Compound; Space group; System; Method; Remark; Result; experiment
NbS6TiV; Cm, monoclinic; -; rev-vdW-DF2; -; atomic volume 18.4 Å3/atom; -
Fe5MnNi2; P4/mmm, tetragonal; -; MEAM (force field); -; bulk elastic modulus 165 GPa; -
Hg3NiTi8; P4/mmm, tetragonal; -; PET-OMat-S (machine-learned potential); -; formation energy -0.14 eV/atom; -
Co4Ni4Pt; I4/mmm, tetragonal; -; PBEsol+DMFT; -; "largest paramagnetic-state d-shell local moment at long times 1.028 μB; max. instantaneous d moment 1.684 μB; quasiparticle mass renormalisation 2.400"; -
Al4IrNi2Pt; Pmm2, orthorhombic; -; MACE-MPA-0 (machine-learned potential); -; formation energy -0.79 eV/atom; -
C2F3N; Cmc21, orthorhombic; 3 GPa; SevenNet-0+D3(BJ) (machine-learned potential); doubtful: it relaxed to a cell whose proportions differ from the given one's by over 8%; atomic volume 12.7 Å3/atom; -
CuPd2Sn; Pmmm, orthorhombic; -; r2SCAN; -; formation energy -0.32 eV/atom; -
HfMgO5Ti; Cmc21, orthorhombic; +0.8% biaxial strain parallel to (001); MACE-MPA-0 (machine-learned potential); -; "total energy per atom referenced to zero strain 1.574 meV atom⁻¹; ⟨σ_∥⟩ (tension positive) 2.461 GPa"; -
PdSi2Zr2; Immm, orthorhombic; 6 GPa; PBEsol; -; D(E) averaged from about 0.2 eV below to about 0.2 eV above E_F 0.604 states/eV per atom; -
Co4RhNi; P-6m2; -; PET-OMat-S (machine-learned potential); -; bulk elastic modulus 169 GPa; -
Pd4Co4Si3Ge; I4mm; on the lattice of Pd4Pt4Si3Ge; r2SCAN; -; magnetic moment per atom 0.32 μB per atom; -
Fe5Si; P-3m1, trigonal; -0.5% biaxial strain parallel to (0001); LDA; -; magnetic moment per atom 1.42 μB per atom; -
Pb3S4Sn; P4/mmm, tetragonal; atomic ordering with Pm-3m symmetry; PBEsol; doubtful: the cells may differ in a second way, such as a distortion that only some of them made, so their differences needn't come from the stated change; relative energy vs. Pmn21 ordering 2.154 meV atom⁻¹; -
Fe2AsCl; R3m; -; SCAN; -; "D(E) averaged from about 0.2 eV below to about 0.2 eV above E_F 0.709 states/eV per atom; Fermi-surface average of v_F 1.849 10⁵ m/s; spin polarisation in the vicinity of the Fermi level -58.50 %; max. atomic spin moment m_s 3.086 μB"; -
tetragonal SrSnO3; I4/mcm; -1.2% uniaxial strain along [110]; rigid-ion Morse (force field); -; "total energy per atom referenced to zero strain 1.401 meV atom⁻¹; uniaxial stress σ (positive in tension) -2.828 GPa"; -
MnTe2; R-3m, rhombohedral; -1.6% biaxial strain parallel to (0001); rev-vdW-DF2; -; "lattice constant a 3.706 Å; cell length c 37.78 Å; theoretical density 6.877 g/cm3; average nearest-neighbour interatomic distance 2.651 Å; shortest Mn–neighbor distance in the first coordination shell 2.647 Å; distance from manganese to the furthest atom in its first coordination sphere 2.660 Å"; unstrained MnTe2 (Pa-3): density = 6.15 g/cm³ (from lattice constant)